{"compound": "RuCp2 adsorbed on α-cristobalite SiO2(101) with 4.9 Si-CH3 per nm²", "system": "molecularly adsorbed at 0.61 per nm²", "method": "ωB97M-V//r2SCAN+rVV10", "remark": "not checked against measurements", "energy of adsorption, negative when adsorption is favorable [eV]": -0.65}